First-principles data

Calculations on Ta incorporated on the Ge sublattice in zinc-blende GeSi (F4̄3m) with HSE06 (remark: unreliable, as a larger cell changes the relaxation energy greatly) yield a relaxation energy E_rel (electron capture, initial charge 0) of 0.11 eV.
Calculations on Si on Hf's site next to W on Hf's site in monoclinic HfO2 (P21/c) (net spin 1 μB at charge +1 and 2 μB at charge 0, in a metastable form at charge 0) with HSE06 (remark: such values missed their lab check) yield a reorganisation energy λ for q = +1, starting at the q = 0 equilibrium geometry of 0.96 eV, a dimensionless Huang–Rhys coupling constant S for the defect relaxing in charge state +1 from its charge 0 geometry of 19, an effective mode energy in charge state +1, one-dimensional +1/0 configuration coordinate of 44 meV, a reorganisation energy λ for q = 0, starting at the q = +1 equilibrium geometry of 0.99 eV, a dimensionless Huang–Rhys coupling constant S for the defect relaxing in charge state 0 from its charge +1 geometry of 20 and an effective mode energy in charge state 0, one-dimensional +1/0 configuration coordinate of 42 meV.
Calculations on a Te vacancy defect in zinc-blende cadmium telluride (F4̄3m) (N↑ − N↓ equivalent to 1 μB at q = +1 and 0 μB at q = 0) with HISS (remark: one charge is never the lowest (negative U); such values missed their lab check) yield a reorganisation energy λ for q = +1, starting at the q = 0 equilibrium geometry of 0.81 eV and a reorganisation energy λ for q = 0, starting at the q = +1 equilibrium geometry of 1.19 eV.
Calculations on the Si self-interstitial in c-silicon (N↑ − N↓ equivalent to 0 μB at q = +2 and 1 μB at q = +1) with r2SCAN (remark: one charge is never the lowest (negative U); such values missed their lab check) yield a reorganisation energy λ for q = +2, starting at the q = +1 equilibrium geometry of 0.35 eV, a dimensionless Huang–Rhys coupling constant S for the defect relaxing in charge state +2 from its charge +1 geometry of 17, an effective mode energy in charge state +2, one-dimensional +2/+1 configuration coordinate of 20 meV and an effective mode energy in charge state +1, one-dimensional +2/+1 configuration coordinate of 18 meV.
With HISS, we obtain for As on Zn's site in wurtzite ZnO (P63mc) (net spin 1 μB at charge +2 and 0 μB at charge +1) (remark: one charge is never the lowest (negative U); such values missed their lab check) a reorganisation energy λ for q = +2, starting at the q = +1 equilibrium geometry of 1.53 eV and a reorganisation energy λ for q = +1, starting at the q = +2 equilibrium geometry of 1.69 eV.
With r2SCAN with HSE06 band edges, we obtain for Fe incorporated on the Ga sublattice in ZB gallium arsenide (remark: unreliable, as a larger cell changes the relaxation energy greatly; this method missed its lab check on levels) a relaxation energy E_rel (electron capture, initial charge 0) of 0.13 eV.
Calculations on N on O's site in hexagonal La2O3 (P-3m1) (net spin 2 μB at charge +3 and 1 μB at charge +2) with HISS (remark: one charge is never the lowest (negative U); such values missed their lab check) yield a reorganisation energy λ for q = +3, starting at the q = +2 equilibrium geometry of 1.45 eV, a dimensionless Huang–Rhys coupling constant S for the defect relaxing in charge state +3 from its charge +2 geometry of 53, an effective mode energy in charge state +3, one-dimensional +3/+2 configuration coordinate of 24 meV, a reorganisation energy λ for q = +2, starting at the q = +3 equilibrium geometry of 1.38 eV, a dimensionless Huang–Rhys coupling constant S for the defect relaxing in charge state +2 from its charge +3 geometry of 55 and an effective mode energy in charge state +2, one-dimensional +3/+2 configuration coordinate of 22 meV.
With HISS, we obtain for an O vacancy defect in rhombohedral lanthanum aluminate (N↑ − N↓ equivalent to 1 μB at q = +1 and 0 μB at q = 0) (remark: such values missed their lab check) a reorganisation energy λ for q = +1, starting at the q = 0 equilibrium geometry of 1.13 eV, a dimensionless Huang–Rhys coupling constant S for the defect relaxing in charge state +1 from its charge 0 geometry of 24, an effective mode energy in charge state +1, one-dimensional +1/0 configuration coordinate of 41 meV, a reorganisation energy λ for q = 0, starting at the q = +1 equilibrium geometry of 1.07 eV, a dimensionless Huang–Rhys coupling constant S for the defect relaxing in charge state 0 from its charge +1 geometry of 23 and an effective mode energy in charge state 0, one-dimensional +1/0 configuration coordinate of 40 meV.
With DD-r2SCAN, we obtain for B on C's site next to a vacancy of C in C (Fd-3m) (net spin 1 μB at charge -2 and 0 μB at charge -3) (remark: the pair isn't bound at some charges; an unsure charge correction; such values missed their lab check) a reorganisation energy λ for q = -2, starting at the q = -3 equilibrium geometry of 0.21 eV, a dimensionless Huang–Rhys coupling constant S for the defect relaxing in charge state -2 from its charge -3 geometry of 3.1, an effective mode energy in charge state -2, one-dimensional -2/-3 configuration coordinate of 67 meV, a reorganisation energy λ for q = -3, starting at the q = -2 equilibrium geometry of 0.18 eV, a dimensionless Huang–Rhys coupling constant S for the defect relaxing in charge state -3 from its charge -2 geometry of 2.9 and an effective mode energy in charge state -3, one-dimensional -2/-3 configuration coordinate of 60 meV.
With HISS, we obtain for a defect pair of F incorporated on the N sublattice and Be incorporated on the Ga sublattice in alpha-gallium nitride (N↑ − N↓ equivalent to 1 μB at q = 0 and 0 μB at q = -1) (remark: one charge is never the lowest (negative U); such values missed their lab check) a reorganisation energy λ for q = 0, starting at the q = -1 equilibrium geometry of 1.27 eV, a dimensionless Huang–Rhys coupling constant S for the defect relaxing in charge state 0 from its charge -1 geometry of 49, an effective mode energy in charge state 0, one-dimensional 0/-1 configuration coordinate of 24 meV, a reorganisation energy λ for q = -1, starting at the q = 0 equilibrium geometry of 1.17 eV, a dimensionless Huang–Rhys coupling constant S for the defect relaxing in charge state -1 from its charge 0 geometry of 37 and an effective mode energy in charge state -1, one-dimensional 0/-1 configuration coordinate of 29 meV.
With HSE06, we obtain for Ge on Al's site next to a vacancy of O in alpha-Al2O3 (R-3c) (net spin 0 μB at charge +3 and 1 μB at charge +2, in a metastable form at charge +2) (remark: one charge is never the lowest (negative U); the pair isn't bound at some charges; such values missed their lab check) a reorganisation energy λ for q = +3, starting at the q = +2 equilibrium geometry of 1.62 eV, a dimensionless Huang–Rhys coupling constant S for the defect relaxing in charge state +3 from its charge +2 geometry of 29, an effective mode energy in charge state +3, one-dimensional +3/+2 configuration coordinate of 49 meV, a reorganisation energy λ for q = +2, starting at the q = +3 equilibrium geometry of 1.60 eV, a dimensionless Huang–Rhys coupling constant S for the defect relaxing in charge state +2 from its charge +3 geometry of 28 and an effective mode energy in charge state +2, one-dimensional +3/+2 configuration coordinate of 49 meV.
Calculations on Pd on Sn's site in rutile SnO2 (P42/mnm) (net spin 0 μB at charge 0 and 1 μB at charge -1) with HISS (remark: such values missed their lab check) yield a reorganisation energy λ for q = 0, starting at the q = -1 equilibrium geometry of 1.20 eV, a dimensionless Huang–Rhys coupling constant S for the defect relaxing in charge state 0 from its charge -1 geometry of 20, an effective mode energy in charge state 0, one-dimensional 0/-1 configuration coordinate of 57 meV, a reorganisation energy λ for q = -1, starting at the q = 0 equilibrium geometry of 1.23 eV, a dimensionless Huang–Rhys coupling constant S for the defect relaxing in charge state -1 from its charge 0 geometry of 22 and an effective mode energy in charge state -1, one-dimensional 0/-1 configuration coordinate of 50 meV.